Computed values

Task: estimate the ωB97X-D3(BJ) result for the reactant complex of the gas-phase protolysis TaH3Cp2 + HBr → TaH3CpBr + CpH (S = 0).
Answer: d(H–C) for the bond formed by the reaction 2.74 angstrom and Mayer bond order for the hydrogen–carbon bond established in the course of the reaction 0.00

Q: What does ωB97X-D3(BJ) give for the transition state of the gas-phase protolysis Rh(CH2CHCH2)3 + CH3C(O)OH → Rh(CH2CHCH2)2(CH3C(O)O) + CH3CHCH2 (reaction path with spin multiplicity 1)?
A: The length of the forming H–C bond is 1.45 angstrom and the forming-bond H-C Mayer BO is 0.39.

Q: What does ωB97X-D3(BJ) give for the product complex of the gas-phase silylation MoCp2Cl2 + SiH4 → Mo(SiH3)CpCl2 + CpH (S = 0)?
A: The d(H–C) for the bond formed by the reaction is 1.10 angstrom and the Mayer bond order for the hydrogen–carbon bond established in the course of the reaction is 0.93.

Q: What does ωB97X-D3(BJ) give for the saddle point for the gas-phase In(CH3)2F + HF → In(CH3)F2 + CH4 protonolysis reaction (reaction path with spin multiplicity 1)?
A: The length of the forming H–C bond is 1.44 angstrom and the forming-bond H-C Mayer BO is 0.43.

Task: estimate the ωB97X-D3(BJ) result for the pre-reaction complex of the gas-phase protolysis Ta(CH3)3Cl2 + HCl → Ta(CH3)2Cl3 + CH4 (S = 0).
Answer: d(H–C) for the bond formed by the reaction 3.36 angstrom and Mayer bond order for the hydrogen–carbon bond established in the course of the reaction 0.00

Task: estimate the ωB97X-D3(BJ) result for the transition state of the gas-phase silylation Ir(EtCp)(CO)2 + SiH4 → Ir(SiH3)(CO)2 + EtCpH (singlet path, step 1 of 2; EtCpH: 1-ethylcyclopentadiene).
Answer: d(H–C) for the bond formed by the reaction 2.86 angstrom and Mayer bond order for the hydrogen–carbon bond established in the course of the reaction 0.00

Q: What does ωB97X-D3(BJ) give for the transition state of the gas-phase protolysis TaCp(CO)4 + CH3OH → Ta(CH3O)(CO)4 + CpH (singlet path)?
A: The length of the forming H–C bond is 1.30 angstrom and the forming-bond H-C Mayer BO is 0.58.

Task: estimate the ωB97X-D3(BJ) result for the transition state of the gas-phase protolysis MoCp2Cl2 + HCOOH → Mo(HCOO)CpCl2 + CpH (triplet PES).
Answer: length of the forming H–C bond 1.38 angstrom and forming-bond H-C Mayer BO 0.47